Calculated properties

LaBeN (Cmcm, No. 63) by optB86b-vdW -> average volume per atom 16 Å³/atom
TlPO3 (P-421c) by DD-RSH-CAM with spin-orbit coupling -> theoretical DD-RSH-CAM Eg(min. direct) − Eg(fundamental) 0.08 eV
rhodium diarsenide (P2_1/c, No. 14) by r2SCAN meta-GGA -> bulk modulus K 147 GPa
(21-30) Ba3SnN surface (P6_3/mmc, No. 194) by r2SCAN meta-GGA -> specific surface energy 0.5 J m⁻²
FeCo2 (P4/mmm, No. 123) by r2SCAN meta-GGA -> average volume per atom 11 Å³/atom
chalcopyrite GaSb0.5As0.5 by r2SCAN+rVV10 -> hydrogenic donor ionization energy ED 2.4 meV, hydrogenic donor radius 197.0 angstrom, total (electronic + ionic) dielectric constant ε0 for screening of a point charge 15.1
Tb2Mo2C3 (C2/m) by r2SCAN meta-GGA -> ρ 8.67 g/cm^3, signed distance to the hull of all other phases (positive above) -53 meV atom⁻¹, DOS at the Fermi level 0.21 per eV per atom
ordered Hg0.5Cd0.5Te (P-4m2, No. 115), V_Hg^{×} center by r2SCAN+rVV10 -> vacancy-induced Δμ_tot 0.00 μ_B